Compound; Space group; System; Functional; Remark; Result
Ta5Mo2; R-3m; (0001) surface, 13.0 Å film; TM; -; density of states within about 0.2 eV of the Fermi energy 1.190 states/eV per atom
(010) Cu2GeS2Se surface; No. 44; slab thickness = 16.8 Å; LDA; -; density of states within about 0.2 eV of the Fermi energy 0.044 states/eV per atom
Al5Ni; -; (110)-oriented film, ca. 8 Å thick; PBEsol; -; density of states within about 0.2 eV of the Fermi energy 0.454 states/eV per atom
(11-20) Ni2Co4Ir surface; No. 160; slab thickness = 3.8 Å; r2SCAN; -; "density of states within about 0.2 eV of the Fermi energy 0.935 states/eV per atom; spin polarisation of the electronic states near the Fermi level -60.47 %; max. atomic spin moment m_s 2.136 Bohr magnetons"
Ir4RuY5; No. 123; -; PBEsol; doubtful; density of states within about 0.2 eV of the Fermi energy 0.492 states/eV per atom
YbPt3; Pm-3m; (111) surface, 4.7 Å film; SOGGA; doubtful; density of states within about 0.2 eV of the Fermi energy 1.057 states/eV per atom
Zn2CuRh3; -; (010)-oriented film, approximately 13 Å thick, {110} in cubic notation; HSEsol; -; density of states within about 0.2 eV of the Fermi energy 0.573 states/eV per atom
(100) RhRuSrSi2 surface; No. 119; slab thickness = 6.2 Å; LDA; -; density of states within about 0.2 eV of the Fermi energy 0.608 states/eV per atom
(100) Ga2Ca2Sr surface; No. 127; slab thickness = 12.3 Å; r2SCAN; doubtful; density of states within about 0.2 eV of the Fermi energy 0.801 states/eV per atom
(100) Fe4ScAs2 surface; No. 136; slab thickness = 3.5 Å; r2SCAN; -; "density of states within about 0.2 eV of the Fermi energy 0.821 states/eV per atom; spin polarisation of the electronic states near the Fermi level -42.69 %; max. atomic spin moment m_s 2.960 Bohr magnetons"
BaMo3Te3; -; (0001) film, about 11 Å thick; optB88-vdW; -; density of states within about 0.2 eV of the Fermi energy 0.576 states/eV per atom
InPt4; -; (100)-oriented film, ~9 Å thick ({310} of the parent cubic lattice), outermost Pt replaced by Ni; TM; -; "density of states within about 0.2 eV of the Fermi energy 0.779 states/eV per atom; spin polarisation of the electronic states near the Fermi level -21.36 %; max. atomic spin moment m_s 0.910 Bohr magnetons"
(110) MnWTa2 surface; No. 225; slab thickness = 4.4 Å; HSE06; -; density of states within about 0.2 eV of the Fermi energy 0.802 states/eV per atom
(001) CrB-type SrGe surface; -; slab thickness = 6.2 Å; r2SCAN; -; density of states within about 0.2 eV of the Fermi energy 1.090 states/eV per atom
(110) AuRhNb surface; No. 107; slab thickness = 9.5 Å; LDA; -; density of states within about 0.2 eV of the Fermi energy 0.617 states/eV per atom
(100) AgMo5 surface; No. 10; slab thickness = 10.7 Å; LDA; -; density of states within about 0.2 eV of the Fermi energy 0.795 states/eV per atom
Ga2Ti; -; (001)-oriented film, approximately 12 Å thick, with Al on the outermost Ga sites; r2SCAN; -; density of states within about 0.2 eV of the Fermi energy 0.385 states/eV per atom
Fe2Ir; C2/m; (100) surface, 8.3 Å film; BEEF-vdW; -; "density of states within about 0.2 eV of the Fermi energy 1.204 states/eV per atom; spin polarisation of the electronic states near the Fermi level -5.46 %; max. atomic spin moment m_s 2.945 Bohr magnetons"
Sc3C; R-3m; -; HISS; -; "density of states within about 0.2 eV of the Fermi energy 0.791 states/eV per atom; Fermi-surface average of v_F 2.436 10⁵ m/s"
(010) Sn2Ag2Ba3 surface; No. 12; slab thickness = 12.4 Å; AM05; -; density of states within about 0.2 eV of the Fermi energy 0.519 states/eV per atom
(010) Sc2SiSe surface; No. 63; slab thickness = 10.4 Å; PBEsol; -; density of states within about 0.2 eV of the Fermi energy 0.461 states/eV per atom
RhSb; -; (001)-oriented film, ca. 10 Å thick; r2SCAN; doubtful; density of states within about 0.2 eV of the Fermi energy 0.380 states/eV per atom
GaPtSi; -; (101)-oriented film, thickness: approx. 10 Å, indexing: ordered cell, substitution: Sn for outermost Ga; MS-PBEl; doubtful; density of states within about 0.2 eV of the Fermi energy 0.262 states/eV per atom
(11-20) MoAs surface; No. 187; slab thickness = 10.0 Å; r2SCAN; -; density of states within about 0.2 eV of the Fermi energy 0.858 states/eV per atom